## PdAg₃ (space group P6₃/mmc)
TASK results
calculated E_g: 0.00 eV

## ZnH₄O₂Br₂ (space group C2/m)
GGA-PBEsol results
calculated E_g: 3.34 eV